Computed values

Calculations on ordered Mg0.75Zn0.25O (120) [Pmn2_1] with r2SCAN+rVV10 yield an E_surf of 1.57 J/m^2. Calculations on Cu2ZnSiTe2Se2 (30-1) [C2] with r²SCAN yield an E_surf of 0.41 J/m^2. Calculations on Ag4(SeO4)Te (211) [P2_13] with r²SCAN yield an E_surf of 0.43 J/m^2. Calculations on Fe3AlSi2 (0001) [P6/mmm] with r²SCAN yield an E_surf of 2.15 J/m^2. Calculations on P (10-1) [P-1] with r2SCAN+rVV10 yield an E_surf of 0.14 J/m^2. Calculations on the (0001) surface of TbScAgGa3 [P3m1] with r²SCAN yield an E_surf of 1.32 J/m^2. Calculations on Sc2Mn3Al (40-1) [C2] with r²SCAN yield an E_surf of 1.63 J/m^2. Calculations on Nb4GaC2 (10-10) [P6_3/mmc] with r²SCAN yield an E_surf of 2.39 J/m^2.